r²SCAN run on Zr4PtSi [P4/mcc], (101) surface, 8.3 Å film finished: mean NN distance = 2.731 angstrom, slab thickness d between the centres of the outermost atoms = 6.746 angstrom, shortest nearest-neighbor distance = 2.605 angstrom
r²SCAN run on Bi2Pd [Fm-3m], neutral V_Pd, Pd-rich case, periodic cell with 24 atoms finished: formation energy E_f = 1.15 eV
GGA-PBEsol run on CuSbTe [Pnma] finished: incompressibility = 53 GPa
GGA-PBEsol run on 6H-ZnS, Mn_Zn (site 3 of 3), sublattice concentration 1/18 finished: total magnetization of the cell = 5 Bohr magnetons, maximum site-projected spin moment = 4.088 Bohr magnetons
SevenNet-l3i5 (machine-learned potential) run on ZnO (110) [I4cm], 9.0 Å thin film finished: surface formation energy = 0.85 J m-2
MS1 run on HfTa4Sb4 [I4/m] (remark: doubtful: it includes the strain energy of another functional's geometry) finished: alloy formation enthalpy from the I4/m parent compounds Hf5Sb4 and Ta5Sb4 = 41.98 meV/atom
r²SCAN run on Ru5PdGa6 (001) [Immm], 19.1 Å thin film finished: mean density of states in a window of roughly ±0.2 eV centred on EF = 0.672 states/eV per atom
r²SCAN run on Pd5Sn (010) [C2/m], 8.0 Å thin film finished: calculated band gap = 0.00 eV
HSE06 run on FrTl3I4 [Cmmm], Mg_Tl (site 1 of 2), sublattice concentration 1/12 finished: calculated E_gap (HOMO-LUMO) = 0.000 eV
PBEsol+DMFT run on Tl2VF6 [Fm-3m] finished: largest lasting magnetic moment of any d shell in the paramagnetic regime = 0.979 Bohr magnetons, maximum equal-time d-shell moment = 1.389 Bohr magnetons
r2SCAN+rVV10 run on Nb6Mo5Mn [Immm], neutral Mo vacancy (site 3 of 3), 24-atom cell, from the pure elements finished: formation energy E_f = 2.85 eV
HSE06 run on TiRu5Al4 (110) [P4/mmm], 6.4 Å thin film finished: calculated band gap = 0.00 eV